Simulation summary

compound & symmetry & method & λ$_{dip}$ (reflectance) [nm] & dip reflectance [%] \\
\hline
NbPdAuZn & P4mm & DFT-r2SCAN & 450 & 42 \\
Sr$_{2}$MgRhZn$_{6}$ & R$\bar{3}$m & DFT-r2SCAN & 390 & 45 \\
Ca$_{6}$In$_{2}$O & Fm$\bar{3}$m & DFT-r2SCAN & 480 & 44 \\
Pt$_{2}$Zn$_{3}$In$_{2}$ & P6$_{3}$/mmc & DFT-r2SCAN & 430 & 38 \\
Sc2Pd4In3 & P-3m1 & DFT-r2SCAN & 490 & 38 \\
Ba2SrSn2As4 & C2/m & r²SCAN+rVV10 & 520 & 37 \\
SrCa$_{2}$Ga$_{2}$Al$_{2}$ & R$\bar{3}$m & DFT-r2SCAN & 390 & 48 \\
Ti$_{4}$CO$_{5}$ & C2/m & r²SCAN+U & 520 & 14 \\
TiCo$_{4}$Ir & F$\bar{4}$3m & DFT-r2SCAN & 420 & 53 \\
Yb3PbO & Pm-3m & DFT-r2SCAN & 400 & 39 \\
YMg$_{2}$Ag$_{2}$ & I4/mmm & DFT-r2SCAN & 390 & 45 \\
La$_{2}$CuZn & Fm$\bar{3}$m & DFT-r2SCAN & 660 & 54 \\
Cu$_{6}$GaO$_{8}$ & Fm$\bar{3}$m & DFT-r2SCAN & 610 & 16 \\
Ti$_{2}$V$_{2}$C$_{3}$ & C2/m & DFT-r2SCAN & 410 & 44 \\
Nb$_{3}$Al$_{3}$N & Fd$\bar{3}$m & DFT-r2SCAN & 410 & 50 \\
VIr2Al8 & Immm & DFT-r2SCAN & 520 & 44 \\